r²SCAN predicts that an O atom (bonded to 2 In, 1 Ga and 1 Zn; to 2 In and 1 Zn without the defect; 2.43 Å from the defect) at interstitial H (charge -1; as H on metal; nearest metals Zn at 1.7 Å, In at 2.0 Å, Zn at 2.1 Å, Ga at 2.7 Å and Ga at 3.4 Å) in InGaZnO4 (amorphous, quench rate = 270 K/ps) (remark: such values missed their lab check; a learned potential made the glass; usually not the lowest form at this charge) has a C_Q (e²qQ/h) of ¹⁷O of -0.97 MHz and a ηQ of 0.82.